Calculations on the potassium zinc phosphide K<sub>4</sub>ZnP<sub>2</sub> [No. 20] (+4.5% biaxial strain in the (001) plane) with TPSS yield an effective mass of electrons of 0.26 m_0. With GGA-PBEsol, we obtain for Pb3SnTi2O9 [Cmmm] (remark: doubtful) an effective mass of electrons of 1.20 m_0.